First-principles data

crystal & case & theory & remark & result \\
\hline
near-interface oxygen vacancy in a-HfO$_{2}$/a-Al$_{2}$O$_{3}$ & a-HfO$_{2}$ side, 0.5 Å from interface 2, local coordination 1 Al + 3 Hf & HSE06 & one site in one model; not converged with the cell's size; this method missed its lab check & (0/-2) charge transition level above the a-HfO$_{2}$ VBM 4.34 eV; E$_{CBM}$(a-HfO$_{2}$) − ε(0/-2) 1.22 eV; (0/-2) charge transition level above the a-Al$_{2}$O$_{3}$ VBM 4.09 eV; E$_{CBM}$(a-Al$_{2}$O$_{3}$) − ε(0/-2) 1.35 eV \\
interstitial H near the interface of amorphous HfO2 on amorphous SiO2 & 2.3 Å into the amorphous SiO2 from interface 2, bonded to 1 O at charge +1, bonded to 1 Si at charge -1 & TASK & one site in one model; a metastable level in HSE06; includes a wider rearrangement of the stack; the H stays a proton, with its electrons on the stack's own atoms; its depth differs with its charge; the same calculation in HSE06 missed its lab check & (+1/0) charge transition level above the a-HfO$_{2}$ VBM 4.93 eV \\